Q: What does DFT (LDA) give for TaNb3O10 [Pm]?
A: The average bond length from Ta to its 5 closest atoms is 1.910 Å and the average bond length from Nb to its 5 closest atoms is 1.910 Å.

Task: estimate the HSEsol result for ZrPtGe [F-43m].
Answer: calculated E_g 1.64 eV

Task: estimate the DFT-PBEsol result for Pb4SnSe5 [I4/mmm].
Answer: polycrystalline shear modulus in the Voigt-Reuss-Hill approximation 30.21 GPa, Young's modulus (Voigt–Reuss–Hill average) 76.34 GPa, C11 92.41 GPa, C12 57.23 GPa, C13 11.30 GPa and C33 139.2 GPa

Task: estimate the DFT-PBEsol result for Mn substituting for Cu (next to 2 Ag, 6 Cu and 4 Pt) in PtAgCu2 [Pmm2] (6.25% Mn).
Answer: density of states within about 0.4 eV of the Fermi energy 0.395 states/eV per atom, spin polarisation of the electronic states near the Fermi level 1.96 %, total spin moment m_s of the cell 4.25 μ_B and largest atomic spin magnetic moment 3.640 μ_B

Task: estimate the DFT-PBEsol result for a substitutional barium impurity at the strontium site in Sr2TiTaO6 [P4/mmm] (on 1 of 8 sublattice sites).
Answer: lattice parameter a 3.977 Å, c-axis length 7.953 Å, mean distance between the dopant and its 12 nearest neighbours 2.847 Å and relative variation of the volume per atom 0.704 %

Task: estimate the PBE0@PBE result for the (001) surface of alpha-cristobalite SiO2 [P41212] (7.1 Å film).
Answer: electron affinity 3.70 eV
When SiO2 (amorphous) is measured, the electron affinity is 0.9 eV (298 K).

Q: What does DFT (LDA) give for the (11-20) surface of HfZrN2 [P-6m2] (9.4 Å film)?
A: The density of states within about 0.2 eV of the Fermi energy is 0.503 states/eV per atom.

Q: What does DFT-PBEsol give for the (11-20) surface of Cd2SeTe [P3m1] (t_film = 8.9 Å)?
A: The electron affinity is 4.06 eV.

Q: What does rev-vdW-DF2 give for ZrMoS4 [P-6m2] (remark: doubtful: the average over energy may be far from the value at the Fermi level itself, and can even change the other way)?
A: The density of states within about 0.4 eV of the Fermi energy is 0.187 states/eV per atom.

Q: What does HSE06@PBE give for the (010) surface of fergusonite lutetium tantalate [C2/c] (t_film = 5.4 Å)?
A: The ionisation energy is 8.43 eV.

Task: estimate the optB88-vdW result for a neutral molybdenum-on-tantalum antisite defect in TaMoSe4 [P-6m2] (referenced to the elemental phases, 24 atoms per supercell, biaxial ε_∥ = -0.75% in (0001)) (remark: doubtful: it includes the strain energy of another functional's geometry).
Answer: ΔE_f 0.32 eV

Q: What does DFT-r2SCAN give for Ta2NbAsC2 [Pm]?
A: The atomic volume is 14.5 Å^3/atom.